First-principles data

Formula & Case & Functional & Remark & Result \\
\hline
gaseous MoCl5(thf) & name: pentachloro(tetrahydrofuran)molybdenum & B2GP-PLYP-D3(BJ)//ωB97X-D3(BJ) & not checked against measurements & vertical ionization energy 8.11 eV; adiabatic ionization energy (AIE) 8.09 eV; vertical electron affinity 3.29 eV; adiabatic electron affinity 3.61 eV; VDE of the anion 3.72 eV \\
gaseous Mo(vtms)(CO)5 & name: pentacarbonyl(vinyltrimethylsilane)molybdenum & ωB97M-V//ωB97X-D3(BJ) & not checked against measurements & vertical ionization energy 7.65 eV; AEA (anion consists of loosely bound fragments) 0.72 eV; anion VDE (anion is a weakly bound complex of fragments) 1.99 eV \\